Simulation summary

non-crystalline In-Ga oxide of metal composition In:Ga = 3:1, O atom (bonded to 4 In; 3.32 Å from the defect) at interstitial H (charge +1; as a hydroxyl; nearest metals In at 2.5 Å, In at 2.6 Å, In at 2.8 Å, In at 2.9 Å and In at 2.9 Å); HSE06 on r2SCAN geometries (remark: such values missed their lab check; a learned potential made the glass; the sign means little, as η is near 1); nuclear quadrupole coupling constant C_Q of ¹⁷O: -1.92 MHz
amorphous mixed oxide of indium, gallium and zinc in the atomic proportions 1:1:2, O atom (bonded to 1 In and 3 Zn; 3.03 Å from the defect) at an O vacancy holding one H (charge +1; as H on metal; the missing O was bonded to 1 In, 1 Ga and 2 Zn; nearest metals Zn at 1.9 Å, Ga at 1.9 Å, In at 2.2 Å, Zn at 2.4 Å and In at 3.4 Å); DFT-r2SCAN (remark: such values missed their lab check; a learned potential made the glass); nuclear quadrupole coupling constant C_Q of ¹⁷O: 4.44 MHz; quadrupole asymmetry parameter η: 0.19
low-density amorphous InGaZnO4 (5.53 g/cm³), O atom (bonded to 1 In, 1 Ga and 1 Zn at 1.85 to 2.13 Å), pristine structure from quench run 1; DFT-r2SCAN (remark: such values missed their lab check; a learned potential made the glass); nuclear quadrupole coupling constant C_Q of ¹⁷O: 4.62 MHz; quadrupole asymmetry parameter η: 0.34
amorphous In-Ga-Zn oxide (In:Ga:Zn = 1:3:6), O atom (bonded to 1 Ga and 2 Zn at 1.80 to 2.13 Å), defect-free, quenched sample 2; HSE06 on r2SCAN geometries (remark: such values missed their lab check; a learned potential made the glass); nuclear quadrupole coupling constant C_Q of ¹⁷O: 3.95 MHz
amorphous mixed oxide of indium, gallium and zinc in the atomic proportions 2:1:1, O atom (bonded to 2 In and 1 Ga; 3.30 Å from the defect) at an O vacancy (charge +2; the missing O was bonded to 3 In and 1 Zn; nearest metals Zn at 2.1 Å, In at 2.2 Å, In at 2.8 Å, In at 2.9 Å and Ga at 3.1 Å); DFT-r2SCAN (remark: such values missed their lab check; a learned potential made the glass; includes a lasting rearrangement of the glass); nuclear quadrupole coupling constant C_Q of ¹⁷O: 4.96 MHz; quadrupole asymmetry parameter η: 0.50
amorphous In-Ga oxide (In:Ga = 1:5), O atom (bonded to 3 Ga at 1.88 to 2.04 Å), defect-free, quenched sample 2; r2SCAN with semicore states (remark: such values missed their lab check; a learned potential made the glass); nuclear quadrupole coupling constant C_Q of ¹⁷O: 3.69 MHz
amorphous mixed oxide of indium, gallium and zinc in the atomic proportions 1:1:4, O atom (bonded to 4 Zn; 3.48 Å from the defect) at an O vacancy (charge 0; the missing O was bonded to 1 Ga and 2 Zn; nearest metals Zn at 1.5 Å, Ga at 1.6 Å, Zn at 1.8 Å, Zn at 3.4 Å and In at 3.6 Å); LAK on r2SCAN geometries (remark: such values missed their lab check; a learned potential made the glass; the sign means little, as η is near 1); nuclear quadrupole coupling constant C_Q of ¹⁷O: -2.40 MHz
amorphous mixed oxide of indium, gallium and zinc in the atomic proportions 10:1:1, O atom (bonded to 4 In; 3.72 Å from the defect) at interstitial H (charge -1; as H on metal; nearest metals In at 1.9 Å, In at 2.0 Å, Ga at 2.8 Å, Ga at 3.0 Å and In at 3.1 Å); DFT-r2SCAN (remark: such values missed their lab check; a learned potential made the glass; usually not the lowest form at this charge); nuclear quadrupole coupling constant C_Q of ¹⁷O: -3.01 MHz; quadrupole asymmetry parameter η: 0.71
non-crystalline In-Zn oxide of metal composition In:Zn = 1:5, O atom (bonded to 4 Zn; 2.59 Å from the defect) at interstitial H (charge -1; as a hydroxyl; nearest metals Zn at 2.4 Å, Zn at 2.4 Å, Zn at 2.6 Å, Zn at 2.8 Å and Zn at 2.9 Å); LAK on r2SCAN geometries (remark: such values missed their lab check; a learned potential made the glass; it may ionize in a larger cell; metals trap two of the electrons, and in HSE06 such forms are almost never as stable as charge +1; includes a lasting rearrangement of the glass); nuclear quadrupole coupling constant C_Q of ¹⁷O: 2.59 MHz
amorphous mixed oxide of indium, gallium and zinc in the atomic proportions 1:3:2, O atom (bonded to 2 Ga and 2 Zn at 1.87 to 2.42 Å), pristine structure from quench run 5; LAK on r2SCAN geometries (remark: such values missed their lab check; a learned potential made the glass); nuclear quadrupole coupling constant C_Q of ¹⁷O: 3.08 MHz
amorphous mixed oxide of indium, gallium and zinc in the atomic proportions 4:2:3, O atom (bonded to 1 In and 2 Ga; 2.81 Å from the defect) at interstitial H (charge -1; as a hydroxyl; nearest metals In at 2.4 Å, In at 2.5 Å, Ga at 2.9 Å, Ga at 2.9 Å and In at 3.1 Å); LAK on r2SCAN geometries (remark: such values missed their lab check; a learned potential made the glass; it may ionize in a larger cell; metals trap two of the electrons, and in HSE06 such forms are almost never as stable as charge +1; includes a lasting rearrangement of the glass); nuclear quadrupole coupling constant C_Q of ¹⁷O: 5.51 MHz
amorphous In-Zn oxide (In:Zn = 1:3), O atom (bonded to 1 In and 3 Zn; 3.93 Å from the defect) at an O vacancy (charge +2; the missing O was bonded to 1 In and 3 Zn; nearest metals In at 2.1 Å, Zn at 2.3 Å, Zn at 2.7 Å, Zn at 3.1 Å and Zn at 3.2 Å); DFT-r2SCAN (remark: such values missed their lab check; a learned potential made the glass); nuclear quadrupole coupling constant C_Q of ¹⁷O: 2.91 MHz; quadrupole asymmetry parameter η: 0.43